First-principles data

| crystal | symmetry | method | remark | energy of mixing from KBi2 and KPb2 in the Fd-3m structure [meV/atom] |
|---|---|---|---|---|
| KBiPb | Imma | DFT-PBEsol | doubtful: the cell and its end members may not have kept one structure | -2.407 |